{"compound": "orthorhombic KWSbO₆", "space_group": "Ima2", "method": "DFT (r2SCAN)", "NN W–O separation [Å]": 1.76, "NN Sb–O separation [Å]": 1.96, "NN K–O separation [Å]": 2.76}
{"compound": "TbNiC2", "space_group": "Amm2", "method": "DFT (r2SCAN)", "minimum C–C interatomic distance [Å]": 1.37, "NN Ni–C separation [Å]": 1.93, "NN Tb–C separation [Å]": 2.64}
{"compound": "triclinic C₆H₁₅Cu₆NS₅", "space_group": "P-1", "method": "r2SCAN+rVV10", "NN H–C separation [Å]": 1.09, "NN N–C separation [Å]": 1.17, "NN C–S separation [Å]": 1.82, "NN Cu–C separation [Å]": 1.88, "NN N–Cu separation [Å]": 1.92, "NN Cu–S separation [Å]": 2.20}
{"compound": "monoclinic La₈RuCu₂", "space_group": "C2/m", "method": "DFT (r2SCAN)", "NN La–Ru separation [Å]": 2.72, "NN La–Cu separation [Å]": 2.96, "minimum La–La interatomic distance [Å]": 3.32}